DFT results

| crystal | symmetry | functional | static dielectric constant |
|---|---|---|---|
| InAlWO6 | P-31c | r²SCAN | 22.0 |